Q: What does r2SCAN meta-GGA give for Ag at the symmetric [1-210] tilt grain boundary with (10-13) boundary plane in hcp Ru (most stable site, one solute atom per 0.67 nm²)?
A: The solute-to-nearest-Ru distance for the Ag solute is 2.77 angstrom, the net Bader charge of the Ag solute is -0.10 e and the site volume of the Ag solute from Voronoi tessellation is 15.5 Å³.